DFT results

HSE06 hybrid DFT gives AuCuAl2Se4 (space group I-4) (+2.25% shear strain between [100] and [001]) a calculated band gap of 1.76 eV.